Relaxed structures from a DFT study of interstitial W in InAl3As4 (P-43m)

They can include metastable forms and reference structures, such as a clean host or a free molecule. Learned potentials proposed many of the starting structures, and made any amorphous part.

A periodic cell (Al18As24In6W, charge +6), relaxed in r2SCAN with forces of up to 0.25 eV/Å left:
49
Lattice="-5.7807 -5.7807 5.7807 -5.7807 5.7807 5.7807 -5.7807 0 -11.5614" pbc="T T T"
As -7.309 -1.502 -10.021
As -7.386 1.47 -7.264
Al -8.696 -2.894 -6.013
In -5.613 0.189 -5.966
Al -8.725 2.902 -5.786
As -10.062 -4.281 -4.272
As -7.292 -1.513 -4.275
As -10.109 1.515 -4.325
Al -11.811 -2.891 -2.91
W -8.672 -2.886 -2.89
Al -2.864 -0.004 -2.867
Al -8.677 0.229 -2.888
Al -11.568 2.901 -2.938
Al -5.782 2.902 -2.844
As -13.041 1.478 -1.58
As -7.288 -4.28 -1.502
As -10.057 -1.523 -1.502
As -4.235 -1.469 -1.452
As -7.24 1.515 -1.455
As -10.089 4.199 -1.472
In -5.745 0.007 0.026
Al -8.621 2.904 0.007
Al -8.65 -2.892 0.236
In -11.725 0.187 0.173
As -13.038 -1.578 1.471
As -7.229 -1.467 1.537
As -9.96 1.473 1.488
As -4.287 1.524 1.504
As -7.311 4.282 1.525
As -10.092 -4.305 1.579
Al -2.944 -0.004 2.844
Al -5.783 -2.918 2.89
Al -14.453 -0.216 2.89
Al -8.62 -0.005 2.937
Al -11.32 2.891 2.907
Al -5.786 2.871 2.888
As -10.03 -1.511 4.238
As -4.332 -1.471 4.241
As -7.305 -4.232 4.267
As -7.279 1.524 4.278
In -5.997 5.577 5.565
In -5.816 0.006 5.747
Al -8.7 -2.914 5.786
Al -8.643 2.87 5.78
In -11.337 -0.202 5.988
As -7.328 -1.467 7.23
As -10.039 1.551 7.297
Al -8.7 -0.005 8.645
As -10.031 -1.507 10.029

A periodic cell (Al36As48In12W, charge +2, atomic moments summing to 1.6 μB), relaxed in r2SCAN:
97
Lattice="5.7807 11.5614 5.7807 5.7807 5.7807 -11.5614 -5.7807 11.5614 -5.7807" pbc="T T T"
Al 2.866 17.266 -14.372
Al 2.879 23.083 -14.433
As 1.477 15.807 -13.037
In 5.766 11.6 -11.566
Al 2.901 14.438 -11.551
Al 2.874 20.266 -11.556
In 0.002 17.349 -11.54
In 5.773 23.158 -11.543
As 4.303 10.034 -10.089
As 1.502 13.055 -10.057
As -1.495 15.81 -10.059
As 4.29 15.829 -10.067
As 1.522 18.854 -10.06
As 4.294 21.61 -10.064
Al 5.801 8.684 -8.659
Al 2.947 11.574 -8.725
Al 5.797 14.441 -8.673
Al 0.018 14.451 -8.656
Al 2.921 17.352 -8.688
Al 0.009 20.238 -8.673
Al 5.793 20.223 -8.675
Al 2.896 23.107 -8.682
Al 5.78 25.996 -8.692
As 1.628 9.937 -7.418
As 4.297 7.255 -7.321
As 7.274 10.055 -7.276
As 4.265 13.073 -7.291
As 1.525 15.842 -7.321
As 7.295 15.822 -7.297
As 4.279 18.856 -7.293
As 1.51 21.617 -7.293
As 7.296 21.609 -7.292
As 4.278 24.622 -7.309
As -1.503 13.066 -7.202
In 0.153 11.347 -5.956
Al -3.009 14.565 -5.894
Al 2.954 8.626 -5.779
In 5.779 11.586 -5.775
Al 8.676 14.436 -5.797
Al 2.858 14.454 -5.806
In 0.03 17.328 -5.822
In 5.771 17.315 -5.809
Al 2.887 20.229 -5.789
Al 8.674 20.212 -5.797
In 5.782 23.119 -5.802
Al 2.9 25.995 -5.795
As 1.513 7.289 -4.301
As -1.494 10.08 -4.298
As 4.278 10.065 -4.286
W -1.449 13.012 -4.328
As -4.227 13.083 -4.297
As 1.4 13.06 -4.286
As 7.302 13.064 -4.277
As -1.495 15.776 -4.292
As 4.269 15.802 -4.297
As 10.078 15.829 -4.301
As 1.508 18.828 -4.288
As 7.296 18.81 -4.307
As 4.28 21.622 -4.284
Al 5.77 20.179 -2.96
Al 2.918 5.793 -2.933
Al 0.029 8.668 -2.889
Al 2.861 11.533 -2.889
Al 5.789 14.44 -2.902
Al 2.924 17.345 -2.924
Al 8.677 17.312 -2.914
Al -0.005 20.208 -2.92
Al 2.888 23.097 -2.877
Al 0.076 14.545 -2.745
As 1.442 4.343 -1.592
As -1.515 7.3 -1.536
As 4.283 7.273 -1.519
As 1.522 10.021 -1.5
As -1.493 13.092 -1.506
As 4.264 13.056 -1.542
As 7.297 15.822 -1.515
As 1.576 15.898 -1.451
As -1.508 18.834 -1.535
As 4.287 18.848 -1.525
As 1.501 21.59 -1.53
Al 2.916 8.644 0.007
In 0.039 11.522 0.001
In 5.784 11.559 -0.016
Al 2.919 14.421 0.008
In 5.792 17.33 -0.022
Al 2.887 20.226 -0.039
In 0.008 23.097 -0.041
As 1.529 7.262 1.508
As 4.288 10.049 1.489
As 1.512 13.058 1.499
As 7.31 13.055 1.506
As 4.286 15.834 1.485
As 1.54 18.859 1.506
Al 5.767 14.423 2.849
Al 2.897 11.537 2.879
Al 2.899 17.321 2.88
As 4.28 13.059 4.258

A periodic cell (Al36As48In12W), relaxed in r2SCAN:
97
Lattice="5.7807 11.5614 5.7807 5.7807 5.7807 -11.5614 -5.7807 11.5614 -5.7807" pbc="T T T"
As 1.509 18.87 -15.806
Al 2.842 17.307 -14.399
As 4.247 18.88 -13.07
As 4.262 24.635 -13.074
As 1.482 15.816 -13.037
In 0 11.568 -11.566
In 5.777 11.584 -11.561
Al -2.887 14.448 -11.556
Al 2.901 14.447 -11.554
Al 2.871 20.253 -11.569
In 5.773 23.146 -11.552
In -0.003 17.35 -11.545
As 4.29 10.048 -10.067
As 1.508 13.069 -10.055
As 4.283 15.849 -10.064
As 7.285 18.845 -10.055
As 1.512 18.861 -10.05
As 4.276 21.619 -10.06
As 7.293 13.067 -10.044
As -1.498 15.823 -10.047
Al 2.922 11.572 -8.703
Al 5.785 14.46 -8.676
Al 2.897 17.347 -8.677
Al 0 20.227 -8.659
Al 5.784 20.235 -8.674
Al 2.89 23.113 -8.669
Al 5.78 26.006 -8.677
Al 5.798 8.688 -8.649
Al 8.652 11.544 -8.649
Al -2.879 11.552 -8.645
Al 0.008 14.442 -8.645
As 1.582 9.976 -7.359
As 4.279 7.28 -7.298
As 7.26 10.081 -7.258
As -1.521 13.089 -7.261
As 4.266 13.085 -7.297
As 1.513 15.843 -7.296
As 7.287 15.837 -7.283
As 4.271 18.858 -7.292
As 1.502 21.619 -7.28
As 7.288 21.621 -7.286
As 4.268 24.631 -7.295
In 0.129 11.444 -5.907
In 0 5.791 -5.781
Al 2.925 8.637 -5.758
Al -2.88 8.698 -5.78
In -5.751 11.569 -5.779
In 5.763 11.592 -5.763
Al 2.862 14.445 -5.786
Al -2.937 14.504 -5.806
Al 8.676 14.457 -5.776
In 0.002 17.32 -5.781
In 5.772 17.337 -5.79
Al 2.884 20.229 -5.778
Al 8.674 20.228 -5.785
As 1.509 7.289 -4.266
As -1.517 10.091 -4.262
As 4.278 10.057 -4.267
W -1.462 13.026 -4.322
As 1.48 13.088 -4.257
As 7.296 13.076 -4.264
As -1.524 15.844 -4.255
As 4.269 15.825 -4.286
As 10.069 15.844 -4.281
As 1.502 18.843 -4.273
As 7.295 18.831 -4.286
As 4.275 21.62 -4.281
Al -2.885 5.777 -2.893
Al 2.9 5.776 -2.893
Al 0.005 8.698 -2.896
Al 2.865 11.553 -2.897
Al 5.778 14.452 -2.889
Al 2.897 17.339 -2.897
Al 8.673 17.327 -2.889
Al -0.003 20.228 -2.891
Al 5.766 20.199 -2.926
Al 0.03 14.504 -2.842
As 1.477 4.296 -1.525
As -1.506 7.302 -1.523
As 4.271 7.282 -1.499
As 1.511 10.051 -1.499
As 4.264 13.066 -1.521
As 7.282 15.835 -1.497
As 1.523 15.863 -1.475
As 4.268 18.854 -1.511
As 1.505 21.611 -1.509
Al 2.894 8.666 0.009
In -0.003 11.572 -0.029
In 5.78 11.57 -0.002
Al 2.898 14.444 0.007
As 4.282 10.057 1.502
As 7.302 13.058 1.515
As 4.282 15.836 1.5
As 1.523 18.859 1.506
Al 2.892 11.553 2.889
Al 5.777 14.44 2.881
As 4.275 13.064 4.273

A periodic cell (Al36As48In12W, charge +1, atomic moments summing to 0.8 μB), relaxed in r2SCAN with forces of up to 0.10 eV/Å left:
97
Lattice="5.7807 11.5614 5.7807 5.7807 5.7807 -11.5614 -5.7807 11.5614 -5.7807" pbc="T T T"
As 1.505 18.859 -15.832
Al 2.846 17.298 -14.4
As 4.272 18.87 -13.065
As 1.49 15.808 -13.043
In 0.001 11.567 -11.568
Al -2.884 14.442 -11.558
Al 2.876 20.266 -11.569
In 5.775 23.15 -11.553
Al 2.898 14.441 -11.546
In 0.011 17.347 -11.544
As 4.298 10.048 -10.077
As -1.491 15.819 -10.05
As 4.276 15.841 -10.055
As 7.285 18.844 -10.055
As 1.518 18.865 -10.058
As 4.284 21.618 -10.064
As 1.495 13.07 -10.043
As 7.293 13.064 -10.044
Al 5.799 8.696 -8.652
Al 2.935 11.579 -8.714
Al 5.784 14.457 -8.668
Al 2.902 17.357 -8.676
Al 0.005 20.239 -8.664
Al 5.785 20.233 -8.672
Al 2.895 23.114 -8.673
Al 5.78 25.998 -8.681
Al -2.88 11.546 -8.632
Al 8.646 11.549 -8.643
Al 0.001 14.449 -8.628
As 1.623 9.94 -7.4
As 4.296 7.265 -7.306
As 7.26 10.08 -7.26
As 4.255 13.087 -7.285
As 1.514 15.848 -7.299
As 7.288 15.832 -7.285
As 4.272 18.864 -7.287
As 1.508 21.622 -7.285
As 7.289 21.617 -7.284
As 4.272 24.629 -7.296
As -1.501 13.062 -7.184
In 0.157 11.361 -5.936
In 0.006 5.78 -5.786
Al 2.945 8.624 -5.763
Al -2.886 8.684 -5.792
In 5.764 11.598 -5.762
Al 2.846 14.453 -5.78
Al 8.674 14.451 -5.781
Al -2.97 14.559 -5.785
In 5.766 17.328 -5.797
In 0.026 17.355 -5.804
Al 2.888 20.239 -5.776
Al 8.672 20.223 -5.787
As 1.512 7.288 -4.276
As -1.492 10.096 -4.287
As 4.275 10.063 -4.274
W -1.452 13.023 -4.329
As 1.405 13.059 -4.279
As 7.299 13.074 -4.266
As 4.265 15.818 -4.286
As 10.066 15.833 -4.279
As -1.502 15.864 -4.273
As 1.511 18.85 -4.269
As 7.296 18.817 -4.295
As 4.281 21.628 -4.273
Al 2.91 5.783 -2.907
Al 0.016 8.685 -2.889
Al 2.853 11.546 -2.896
Al 5.779 14.447 -2.892
Al 2.91 17.346 -2.903
Al 8.672 17.32 -2.892
Al -0.005 20.226 -2.897
Al 5.769 20.184 -2.944
Al 0.013 14.557 -2.807
As 1.479 4.305 -1.549
As -1.51 7.298 -1.523
As 4.271 7.29 -1.51
As 1.511 10.042 -1.497
As 4.258 13.061 -1.529
As 7.285 15.826 -1.5
As 1.546 15.872 -1.47
As -1.516 18.85 -1.518
As 4.279 18.854 -1.511
As 1.503 21.604 -1.509
In 0.003 5.806 -0.005
Al 2.899 8.665 0.013
In 0.012 11.543 -0.004
In 5.783 11.568 -0.006
Al 2.905 14.433 0.01
In 0.004 23.106 -0.015
As 4.284 10.058 1.499
As 7.31 13.055 1.519
As 4.285 15.832 1.498
As 1.532 18.855 1.507
Al 2.892 11.548 2.888
Al 5.777 14.431 2.873
Al 2.898 17.328 2.888
As 4.275 13.065 4.269

A periodic cell (Al36As48In12W, charge +3, atomic moments summing to 2.4 μB), relaxed in r2SCAN:
97
Lattice="5.7807 11.5614 5.7807 5.7807 5.7807 -11.5614 -5.7807 11.5614 -5.7807" pbc="T T T"
Al 2.754 17.216 -14.314
As 4.244 13.1 -13.092
As 4.257 24.618 -13.08
As 1.411 15.762 -12.974
In 5.741 11.617 -11.555
Al 2.856 20.268 -11.555
Al 2.889 14.426 -11.515
In -0.038 17.358 -11.504
In 5.757 23.177 -11.52
As 4.287 10.036 -10.084
As 4.276 15.841 -10.059
As 1.512 18.857 -10.053
As 4.281 21.609 -10.063
As 1.482 13.043 -10.033
As 7.286 13.055 -10.044
As -1.531 15.811 -10.035
As 7.277 18.846 -10.047
Al 2.935 11.568 -8.707
Al 5.78 14.452 -8.657
Al 8.659 17.32 -8.667
Al 2.909 17.359 -8.675
Al 5.774 20.228 -8.661
Al 2.873 23.098 -8.675
Al 8.664 23.106 -8.669
Al 5.739 25.984 -8.682
Al 5.779 8.699 -8.639
Al 8.632 11.544 -8.638
Al 0.011 14.467 -8.65
As 1.615 9.929 -7.402
As 4.282 7.257 -7.309
As 7.257 10.069 -7.263
As 4.248 13.075 -7.278
As 1.512 15.848 -7.302
As 7.276 15.829 -7.281
As 10.039 18.849 -7.286
As 4.264 18.858 -7.279
As 1.495 21.614 -7.276
As 7.275 21.62 -7.284
As 4.249 24.611 -7.297
As -1.524 13.069 -7.195
In 0.176 11.388 -5.964
Al -3.028 14.58 -5.892
Al 2.94 8.627 -5.76
In 5.76 11.597 -5.754
Al 8.658 14.445 -5.786
Al 2.864 14.476 -5.793
In 0.027 17.349 -5.812
In 5.757 17.323 -5.794
Al 2.876 20.233 -5.774
Al 8.645 20.221 -5.786
In 5.764 23.121 -5.791
As 1.487 7.303 -4.285
As 4.264 10.065 -4.271
As -1.513 10.155 -4.272
W -1.473 13.022 -4.313
As -4.229 13.06 -4.267
As 1.405 13.066 -4.265
As 7.292 13.07 -4.264
As -1.506 15.782 -4.277
As 4.257 15.82 -4.271
As 10.056 15.838 -4.283
As 1.496 18.836 -4.266
As 7.277 18.818 -4.289
As 4.265 21.629 -4.269
Al 2.889 5.802 -2.911
Al 0.016 8.689 -2.869
Al 5.782 8.68 -2.88
Al 2.869 11.529 -2.86
Al 5.777 14.444 -2.889
Al 8.651 17.317 -2.897
Al 2.912 17.361 -2.898
Al -0.029 20.211 -2.91
Al 5.747 20.183 -2.944
Al 2.855 23.09 -2.875
Al 0.112 14.577 -2.755
As 1.41 4.347 -1.575
As -1.519 13.065 -1.557
As 4.265 7.279 -1.507
As 1.515 10.03 -1.482
As 4.256 13.065 -1.522
As 7.274 15.828 -1.499
As 4.272 18.868 -1.489
As 1.476 21.595 -1.519
As 1.569 15.915 -1.413
Al 2.907 8.649 0.027
In 0.031 11.534 0.009
In 5.774 11.561 -0.003
Al 2.911 14.421 0.031
Al 8.659 14.435 -0.007
In 5.777 17.337 -0.006
Al 2.86 20.252 -0.018
As 4.272 10.059 1.503
As 7.293 13.06 1.518
As 4.274 15.84 1.501
As 1.528 18.875 1.527
Al 5.745 14.419 2.861
In 5.762 11.536 5.745

A periodic cell (Al18As24In6W, charge +3, net moment 3 μB), relaxed in HSE06 with forces of up to 0.16 eV/Å left:
49
Lattice="-5.7807 -5.7807 5.7807 -5.7807 5.7807 5.7807 -5.7807 0 -11.5614" pbc="T T T"
As -7.281 -1.491 -10.012
As -7.301 1.532 -7.25
Al -8.838 -2.735 -5.894
In -5.788 0.041 -5.763
Al -8.706 2.941 -5.779
As -10.007 -4.284 -4.277
As -7.289 -1.557 -4.274
As -10.07 1.53 -4.27
As -13.068 -1.477 -4.249
Al -11.596 -2.897 -2.899
Al -8.664 0.047 -2.912
Al -2.864 0.057 -2.886
Al -11.593 2.877 -2.87
Al -5.651 -2.737 -2.741
As -7.251 -4.283 -1.551
As -9.931 -1.616 -1.631
As -7.299 1.534 -1.516
As -4.195 -1.396 -1.405
As -13.113 1.508 -1.383
As -10.147 4.208 -1.415
In -11.395 -0.175 -0.184
Al -8.656 -2.904 0.023
In -5.808 0.055 0.034
Al -8.683 2.883 0.022
As -10.076 -4.249 1.521
As -7.319 -1.477 1.495
As -13.076 -1.383 1.513
W -13.035 1.476 1.472
As -10.179 1.506 1.519
As -4.287 1.537 1.518
As -7.324 4.29 1.504
Al -5.829 -2.89 2.874
Al -11.557 -2.839 2.918
Al -8.72 -0.018 2.918
Al -2.889 0.053 2.882
Al -5.819 2.891 2.88
Al -14.584 -0.108 3.04
As -4.382 -1.394 4.2
As -7.27 -4.255 4.318
As -10.045 -1.523 4.3
As -7.341 1.526 4.252
As -4.304 4.253 4.266
Al -8.663 -2.885 5.815
In -11.516 -0.043 5.809
In -5.844 0.06 5.793
Al -8.654 2.885 5.824
In -5.785 5.734 5.759
As -10.064 1.519 7.312
Al -8.718 -0.018 8.706

A periodic cell (Al18As24In6W, charge +2, net moment 2 μB), relaxed in HSE06 with forces of up to 0.14 eV/Å left:
49
Lattice="-5.7807 -5.7807 5.7807 -5.7807 5.7807 5.7807 -5.7807 0 -11.5614" pbc="T T T"
As -7.286 -1.486 -10.015
As -7.302 1.529 -7.26
Al -8.831 -2.736 -5.877
In -5.798 0.025 -5.762
Al -8.711 2.92 -5.783
In -11.56 5.759 -5.78
As -10.029 -4.243 -4.283
As -7.297 -1.551 -4.269
As -10.08 1.53 -4.257
As -13.089 -1.467 -4.24
Al -11.597 -2.885 -2.896
Al -8.665 0.038 -2.904
Al -2.879 0.058 -2.873
Al -11.589 2.898 -2.851
Al -14.485 0.012 -2.828
Al -5.717 -2.751 -2.706
As -9.961 -1.588 -1.602
As -7.265 -4.242 -1.48
As -7.322 1.534 -1.486
As -10.112 4.267 -1.453
As -4.221 -1.398 -1.405
As -13.105 1.536 -1.373
In -11.46 -0.194 -0.136
Al -8.68 -2.882 0.05
In -5.826 0.05 0.049
Al -8.72 2.904 0.028
As -10.092 -4.253 1.535
As -13.092 -1.464 1.519
As -7.342 -1.459 1.531
W -13.048 1.477 1.493
As -10.214 1.537 1.52
As -4.302 1.545 1.526
As -7.334 4.288 1.524
Al -11.575 -2.854 2.934
Al -5.836 -2.875 2.89
Al -8.762 0.02 2.917
Al -2.894 0.055 2.881
Al -5.828 2.898 2.903
Al -14.498 -0.058 2.997
As -4.378 -1.387 4.214
As -7.28 -4.25 4.324
As -10.068 -1.508 4.309
As -7.358 1.53 4.272
As -4.306 4.269 4.277
Al -8.679 -2.873 5.818
In -11.547 -0.03 5.822
In -5.851 0.061 5.804
Al -8.676 2.898 5.834
As -10.078 1.52 7.327

A periodic cell (Al18As24In6W, charge +1, net moment 1 μB), relaxed in HSE06 with forces of up to 0.13 eV/Å left:
49
Lattice="-5.7807 -5.7807 5.7807 -5.7807 5.7807 5.7807 -5.7807 0 -11.5614" pbc="T T T"
As -7.307 -1.5 -10.014
As -7.307 1.538 -7.265
Al -8.781 -2.747 -5.782
In -5.783 0.047 -5.77
Al -8.705 2.925 -5.767
In -11.569 5.755 -5.759
As -10.069 -4.256 -4.263
As -7.299 -1.462 -4.261
As -10.1 1.546 -4.249
Al -11.599 -2.875 -2.9
Al -2.886 0.046 -2.872
Al -8.678 0.062 -2.895
Al -5.767 -2.747 -2.792
Al -14.48 0.015 -2.823
Al -11.61 2.897 -2.828
As -9.968 -1.577 -1.593
As -7.27 -4.255 -1.495
As -7.32 1.55 -1.478
As -10.104 4.275 -1.461
As -4.246 -1.434 -1.44
As -13.11 1.522 -1.372
In -11.456 -0.177 -0.118
Al -8.654 -2.882 0.028
In -5.819 0.037 0.027
Al -8.729 2.907 0.039
As -10.066 -4.241 1.529
As -13.086 -1.463 1.52
As -7.319 -1.471 1.532
W -13.052 1.488 1.488
As -10.187 1.524 1.521
As -4.304 1.531 1.524
As -7.325 4.286 1.524
Al -11.574 -2.853 2.917
Al -5.82 -2.881 2.903
Al -8.749 0.015 2.9
Al -2.903 0.042 2.898
Al -5.823 2.897 2.905
Al -14.51 -0.044 2.958
As -7.285 -4.258 4.323
As -10.067 -1.506 4.302
As -4.343 -1.431 4.253
As -7.346 1.519 4.275
As -4.308 4.272 4.287
Al -8.684 -2.876 5.816
In -11.561 -0.021 5.806
In -5.833 0.045 5.803
Al -8.686 2.892 5.822
As -7.318 -1.465 7.316
As -10.078 1.512 7.322

A periodic cell (Al18As24In6W), relaxed in HSE06 with forces of up to 0.12 eV/Å left:
49
Lattice="-5.7807 -5.7807 5.7807 -5.7807 5.7807 5.7807 -5.7807 0 -11.5614" pbc="T T T"
Al -8.661 0.004 -8.679
As -7.292 1.506 -7.277
Al -8.728 -2.844 -5.816
In -5.781 -0.011 -5.777
Al -8.664 2.917 -5.781
In -11.534 5.759 -5.783
As -10.062 -4.272 -4.263
As -7.293 -1.509 -4.267
As -10.058 1.523 -4.28
As -13.054 4.266 -4.268
Al -11.577 -2.906 -2.901
Al -14.454 -0.007 -2.869
Al -8.651 0.024 -2.916
Al -2.874 0.007 -2.901
Al -11.57 2.87 -2.867
Al -5.738 -2.845 -2.841
As -9.977 -1.572 -1.586
As -7.278 -4.269 -1.502
As -4.245 -1.476 -1.48
As -13.099 1.516 -1.473
As -7.283 1.525 -1.512
As -10.075 4.252 -1.485
In -11.447 -0.12 -0.127
Al -8.657 -2.911 0.008
In -5.796 0.004 -0.002
Al -8.689 2.875 0.004
As -10.059 -4.275 1.509
As -13.079 -1.469 1.516
As -7.295 -1.504 1.508
W -13.03 1.461 1.466
As -10.089 1.514 1.516
As -4.28 1.5 1.503
As -7.288 4.265 1.494
Al -11.558 -2.864 2.878
Al -5.788 -2.902 2.877
Al -14.5 -0.029 2.944
Al -8.703 -0.004 2.883
Al -5.793 2.878 2.887
As -7.268 -4.287 4.282
As -10.045 -1.523 4.276
As -4.306 -1.477 4.251
As -7.303 1.495 4.271
As -4.277 4.257 4.264
Al -8.664 -2.906 5.783
In -11.549 -0.021 5.763
In -5.791 0.009 5.791
Al -8.663 2.882 5.794
As -7.294 -1.506 7.288
As -10.055 1.49 7.286

A periodic cell (Al18As24In6W, charge -1, net moment 1 μB), relaxed in HSE06:
49
Lattice="-5.7807 -5.7807 5.7807 -5.7807 5.7807 5.7807 -5.7807 0 -11.5614" pbc="T T T"
As -7.297 1.502 -7.293
As -10.046 4.251 -7.288
Al -8.733 -2.851 -5.805
In -5.787 0.015 -5.77
Al -8.651 2.894 -5.768
In -11.544 5.75 -5.792
As -10.067 -4.28 -4.275
As -13.071 -1.512 -4.263
As -7.293 -1.509 -4.268
As -10.068 1.516 -4.283
As -13.046 4.259 -4.261
Al -11.566 -2.923 -2.899
Al -8.646 0.04 -2.921
Al -2.858 0.005 -2.889
Al -11.568 2.85 -2.851
Al -5.749 -2.85 -2.838
As -9.972 -1.576 -1.591
As -7.263 -4.276 -1.497
As -4.248 -1.467 -1.482
As -13.12 1.514 -1.478
As -7.282 1.519 -1.501
As -10.084 4.254 -1.476
In -11.43 -0.089 -0.145
Al -8.66 -2.929 -0.004
In -5.792 0.001 0.011
Al -8.705 2.859 0.003
As -10.044 -4.279 1.517
As -13.071 -1.472 1.507
As -7.304 -1.511 1.504
W -13.03 1.444 1.466
As -10.085 1.514 1.535
As -4.279 1.52 1.499
As -7.298 4.26 1.49
Al -11.572 -2.885 2.865
Al -5.782 -2.876 2.877
Al -14.503 -0.024 2.949
Al -8.691 -0.009 2.893
Al -2.888 0.002 2.863
Al -5.79 2.903 2.887
As -7.263 -4.27 4.28
As -10.053 -1.528 4.262
As -4.298 -1.465 4.251
As -7.3 1.511 4.27
Al -8.664 -2.881 5.778
In -11.541 -0.033 5.774
In -5.804 0.004 5.785
Al -8.662 2.907 5.792
As -10.055 1.503 7.282
Al -8.686 -0.012 8.681

A periodic cell (Al18As24In6W, charge +4, net moment 2 μB), relaxed in HSE06:
49
Lattice="-5.7807 -5.7807 5.7807 -5.7807 5.7807 5.7807 -5.7807 0 -11.5614" pbc="T T T"
As -7.308 -1.513 -10.022
As -7.369 1.484 -7.28
Al -8.684 -2.877 -5.934
In -5.629 0.164 -5.944
Al -8.712 2.889 -5.775
As -10.095 -4.303 -4.304
As -7.234 -1.469 -4.325
As -10.09 1.503 -4.3
Al -11.741 -2.887 -2.899
W -8.67 -2.872 -2.886
Al -2.868 -0.004 -2.866
Al -8.666 0.143 -2.897
Al -11.561 2.891 -2.924
Al -5.79 2.888 -2.859
As -13.066 1.496 -1.568
As -7.25 -4.308 -1.474
As -15.808 -1.523 -1.532
As -10.118 -1.487 -1.453
As -4.242 -1.483 -1.469
As -7.262 1.504 -1.475
As -10.068 4.218 -1.493
In -5.761 -0.001 0.011
Al -8.633 2.894 0.001
Al -8.669 -2.882 0.162
In -11.707 0.172 0.151
As -13.049 -1.561 1.482
As -7.252 -1.481 1.525
As -9.979 1.492 1.505
As -4.289 1.513 1.502
As -7.313 4.268 1.528
As -10.068 -4.294 1.568
Al -5.785 -2.9 2.889
Al -14.45 -0.145 2.886
Al -8.63 -0.005 2.922
Al -2.937 -0.005 2.856
Al -11.395 2.901 2.899
Al -5.786 2.868 2.889
As -10.035 -1.522 4.237
As -7.301 -4.234 4.27
As -4.313 -1.484 4.252
As -7.28 1.513 4.279
In -5.951 5.609 5.606
Al -8.696 -2.906 5.789
In -5.801 0 5.762
Al -8.649 2.876 5.777
In -11.384 -0.171 5.948
As -7.32 -1.48 7.248
As -10.045 1.546 7.296
Al -8.695 -0.005 8.647

A periodic cell (Al18As24In6W, charge -2, net moment 2 μB), relaxed in HSE06 with forces of up to 0.12 eV/Å left:
49
Lattice="-5.7807 -5.7807 5.7807 -5.7807 5.7807 5.7807 -5.7807 0 -11.5614" pbc="T T T"
As -7.253 1.476 -7.334
In -5.649 0.012 -5.872
Al -8.641 -2.92 -5.816
In -11.509 -0.022 -5.787
Al -8.631 2.806 -5.81
As -10.286 -4.267 -4.427
As -7.375 -1.22 -4.426
As -10.076 1.531 -4.281
W -8.171 -3.338 -3.202
Al -11.557 -2.878 -2.919
Al -8.696 0.042 -2.879
Al -2.853 -0.01 -2.937
Al -5.791 2.834 -2.901
Al -11.592 2.867 -2.91
As -9.978 -1.586 -1.582
As -13.061 1.467 -1.593
As -10.043 4.215 -1.575
As -4.228 -1.507 -1.53
As -7.274 1.51 -1.49
As -7.486 -4.602 -1.136
Al -8.68 -2.891 0.012
In -5.756 -0.024 -0.045
Al -8.614 2.924 -0.02
In -12.346 0.834 0.859
As -13.013 -1.646 1.429
As -10.048 -4.277 1.528
As -7.236 -1.524 1.476
As -9.883 1.502 1.49
As -4.249 1.485 1.461
As -7.207 4.272 1.498
Al -14.442 -0.1 2.778
Al -5.752 -2.896 2.864
Al -8.592 -0.022 2.856
Al -2.879 -0.011 2.867
Al -11.477 2.845 2.866
Al -5.765 2.835 2.86
As -7.246 -4.31 4.23
As -9.975 -1.578 4.196
As -4.26 -1.516 4.243
As -4.205 4.186 4.204
As -7.249 1.473 4.279
Al -8.62 -2.931 5.742
In -5.781 5.626 5.66
In -11.375 -0.083 5.771
Al -8.654 2.873 5.751
As -7.283 -1.508 7.235
As -10.006 1.507 7.289
As -7.302 4.248 7.259
Al -8.64 -0.021 8.633

A periodic cell (Al18As24In6W, charge -4, net moment 2 μB), relaxed in HSE06 with forces of up to 0.12 eV/Å left:
49
Lattice="-5.7807 -5.7807 5.7807 -5.7807 5.7807 5.7807 -5.7807 0 -11.5614" pbc="T T T"
Al -8.64 -0.148 -8.646
As -9.97 -1.673 -7.203
As -7.382 1.409 -7.213
In -11.514 -0.126 -5.794
In -5.78 -0.136 -5.837
Al -8.672 2.842 -5.773
In -11.18 -5.543 -5.479
Al -8.835 -3.393 -5.512
As -7.332 -1.607 -4.319
As -10.072 1.44 -4.299
As -12.921 4.305 -4.322
As -10.561 -3.639 -3.747
Al -5.766 -2.843 -2.892
Al -8.644 -0.033 -2.912
Al -2.753 -0.029 -2.9
Al -11.471 2.86 -2.887
Al -12.075 -2.34 -2.338
As -7.329 -4.307 -1.676
As -13.211 1.661 -1.745
As -9.95 4.382 -1.674
As -7.192 1.496 -1.581
As -4.201 -1.499 -1.526
As -10.03 -1.312 -1.296
W -14.219 -0.218 -0.192
Al -8.634 2.94 -0.153
Al -8.63 -2.921 -0.084
In -5.759 -0.034 -0.029
In -11.614 0.078 0.259
As -9.938 -4.407 1.416
As -7.214 4.232 1.428
As -7.279 -1.533 1.484
As -4.222 1.41 1.5
As -9.959 1.631 1.522
As -13.258 -1.803 1.799
Al -14.664 0.329 2.35
Al -11.401 -2.943 2.741
Al -5.757 2.801 2.841
Al -5.783 -2.875 2.933
Al -8.641 0.014 2.856
As -4.334 4.209 4.141
As -9.996 -1.543 4.234
As -7.159 -4.364 4.343
As -7.254 1.459 4.287
In -11.584 0.013 5.633
Al -8.626 -2.961 5.756
Al -8.59 2.923 5.794
As -7.451 -1.415 7.241
As -10.155 1.575 7.18
Al -8.789 0.076 8.577
